Calculations on GaIn5P4Sb2 (Pmm2, no. 25) with PBEsol yield a formation energy of -0.13 eV per atom.
Calculations on CuIr5 (P4/mmm, no. 123) with HSE06 yield a calculated band gap of 0.00 eV.
With r2SCAN, we obtain for Al2Au3PdZr2 (P3m1, no. 156) a formation energy of -0.69 eV per atom.
Calculations on chalcopyrite magnesium germanium arsenide (at 0.5 GPa) with PBEsol yield a mean electron effective mass of 0.07 electron masses.
With GAM, we obtain for Co7Mo (Pmmm, no. 47) a density of states within about 0.2 eV of the Fermi level of 1.228 states/eV per atom, a spin polarisation near the Fermi level of -54.48 % and a largest spin moment on one atom of 1.911 μB.
With PBEsol, we obtain for CaCu2Sn2 (I4/mmm, no. 139) (remark: without LO-TO splitting) a highest zone-center phonon frequency of 194 cm⁻¹.
With HSE06, we obtain for Pb4CdS3Se2 (I4/mmm) (+1.2% uniaxial strain along [001]) a calculated smallest direct gap of 1.082 eV, an energy relative to the unstrained cell of 0.859 meV/atom and a uniaxial stress, positive in tension of 0.787 GPa.
With PBEsol, we obtain for sodium selenide (Pn-3m, no. 224) (remark: doubtful) a hole mass (harmonic mean over directions) of 1.051 m_e.
With LDA, we obtain for La2NiO4 (I4/mmm) a net magnetic moment of 0.11 μB per atom.
Calculations on AgBaZn6 (P4/mmm, no. 123) with PET-MAD-S 1.6 (machine-learned potential) yield a formation energy of -0.10 eV per atom.
With HSE06, we obtain for Ca3O3Se4Ta2 (P63, no. 173) a calculated band gap of 0.00 eV.
Calculations on AgAlGeS4 (C2) with rVV10 yield a calculated smallest direct gap of 1.546 eV.
Calculations on Fe2P-type GePt2 (P-62m, no. 189) with MACE-MPA-0 (machine-learned potential) yield a formation energy of -0.35 eV per atom.
Calculations on CoGeMn2 (F-43m, no. 216) with SevenNet-l3i5 (machine-learned potential) yield a volume of 11.8 Å³ per atom.
With r2SCAN, we obtain for Ge2Ni4Si2Zr3 (Immm, no. 71) (+3% biaxial strain in the (010) plane, other dimensions held) a mean distance to the nearest neighbour of 2.509 Å, a shortest distance from Si to its first shell of neighbours of 2.379 Å and a longest distance from Si to its first shell of neighbours of 2.406 Å.
Calculations on Cu2SiSe3 (Cc) with r2SCAN yield a volume of 20.7 Å³ per atom.